According to DFT-PBEsol, LiO2Cl [C2/c] has a bulk modulus of 33 GPa.
At the DFT-HSE06 level, ScZr₂ZnN (scandium zirconium zinc nitride) [P4/mmm, tetragonal] shows a bulk modulus of 140 GPa.
According to DFT-PBEsol, AgCuCdSiS₄ [I4̄, tetragonal] has a bulk modulus of 77 GPa.
At the MACE-MPA-0 (machine-learned potential) level, NbPdGe (niobium palladium germanide) [I4/mmm, tetragonal] shows a bulk modulus of 178 GPa.
According to DFT-PBEsol, the Zr-Pd-Al compound ZrPdAl [P6₃/mmc, hexagonal] has a bulk modulus of 143 GPa.
According to DFT-PBEsol, CaPb₂Te₃ (calcium lead telluride) [Immm, orthorhombic] has a bulk modulus of 44 GPa.
According to PET-OMat-S+D3(BJ) (machine-learned potential), KRbNa2Se2 [P4mm] has a bulk modulus of 22 GPa.
At the Stillinger-Weber (force field) level, Cd₂Zn₂STe₃ [Amm2, orthorhombic] shows a bulk modulus of 57 GPa.
At the DFT-PBEsol level, V₂GaC (vanadium gallium carbide) [R3̄m, rhombohedral] shows a bulk modulus of 183 GPa.
According to PET-OMat-S (machine-learned potential), the Ru-Ni-Ag-Al compound RuNiAgAl₂ [I4mm, tetragonal] has a bulk modulus of 142 GPa.
According to DFT-PBEsol, Sr₂Mg₂Au₂Si₃Ge [C2, monoclinic] has a bulk modulus of 72 GPa.
At the DFT-PBEsol level, Li2NaAuO [P4/mmm] shows a bulk modulus of 47 GPa.